(1 1 2) Ba3AuO4 surface in #139 / r2SCAN+rVV10 / ionization potential 2.67 eV
AcW4Mo2N9 in #38, interstitial He / r2SCAN / binding energy of one added He atom -0.32 eV / volume that one added He atom takes up 1.1 Å³ / change of the cell's net moment with one He atom added 0.00 μB
BaLaMgSbO6 in #7 / G0W0@r2SCAN / calculated excess of the least direct gap over the band gap by G0W0, before the exciton 0.07 eV
BaZn2As2 in P-3m1 / r2SCAN / shear modulus 35 GPa / Young's modulus 87 GPa
RaHfN2 in #122 / r2SCAN / electronic permittivity by r2SCAN 5.90
lead sulfide in #62 / HSE06+D3 / calculated band gap 1.70 eV [measured: PbS (NaCl type, Fm-3m): band gap = 0.42 eV]
Sr5In4 in Pnma / r2SCAN / volume 38.7 Å³ per atom
CuVMo3S8 in Pnma / r2SCAN / volume 17.8 Å³ per atom
(0 0 1) ThZrBi surface in #129 / r2SCAN+rVV10 / surface energy 1.33 J/m²
Ba2LaAlO5 in #69 / HSE06 / calculated least direct gap 4.44 eV
CuInTeS in #24 / HSE06 / calculated least direct gap 0.81 eV / calculated band gap with spin-orbit coupling 0.68 eV
CaGa2Sb2 in #166 / r2SCAN / volume 27.9 Å³ per atom
Li4HgTeO6 in C2 / r2SCAN / calculated band gap 1.98 eV
Ca16Hf15TeO48 in #1, gap: HSE06 / the Bethe-Salpeter equation (on r2SCAN's bands) / binding energy of the lowest singlet exciton by the Bethe-Salpeter equation 0.458 eV / height of the lowest singlet exciton above the lowest triplet 875.0 meV
Ca2Hg3CdO6 in C2/m / r2SCAN / bulk modulus 81 GPa
Cs2NaGdH4F2 in Imm2 / HSE06 / calculated band gap 4.17 eV
MgNi2Bi in Fm-3m / r2SCAN / shear modulus 30 GPa / Young's modulus 81 GPa
Ti3VC3N in #221 / r2SCAN / density 5.28 g/cm³ / energy above competing phases 25 meV/atom / cohesive energy 6.93 eV/atom / states at Fermi level 0.35 per eV per atom
(1 0 0) Pd3B surface in #63 / r2SCAN / work function 4.88 eV
Sr4CuFeGe2O12 in #123 / r2SCAN / density 6.04 g/cm³ / energy above competing phases 80 meV/atom / cohesive energy 5.05 eV/atom
Bi12MnO20 in #23 / r2SCAN / formation energy -1.33 eV per atom
Cr5IrTa6O24 in P2/m / r2SCAN+U (remark: the magnetic order is undecided) / net magnetic moment 0.08 μB per atom
Cs3RbSc12Hf8N24 in #164 / r2SCAN / density 7.32 g/cm³ / energy above competing phases 22 meV/atom / cohesive energy 6.35 eV/atom
Sr3Pd4H12 in P-6m2 / r2SCAN / formation energy -0.40 eV per atom
UB6O12 in R-3 / r2SCAN+rVV10 / volume 11.2 Å³ per atom
BaCuInS3 in #63 / r2SCAN+rVV10 / formation energy -1.23 eV per atom
In2HfBr6 in #225 / HSE06 with spin-orbit coupling / excess of the least direct gap over the band gap by HSE06 with spin-orbit coupling 0.13 eV / narrowing of HSE06's band gap by spin-orbit coupling 0.08 eV
LiMgOF in P4/nmm, (001) surface / r2SCAN / surface energy 0.45 J/m²
Pb3Sn7O20 in #65 / r2SCAN (remark: no self-trapped carrier was found) / electron self-trapping energy 0.00 eV
Ba4PtO6 in #167 / HSE06 / calculated least direct gap 3.54 eV / calculated band gap with spin-orbit coupling 3.41 eV
(1 0 0) CaSnTe2 surface in #141 / r2SCAN+rVV10 / ionization potential 4.43 eV
Li2Y2Zr5N8 in #164 / r2SCAN / formation energy -1.71 eV per atom